DFT results

crystal	space group	functional	static permittivity
RbHo₂Cu₃S₅	Cmcm	r²SCAN	17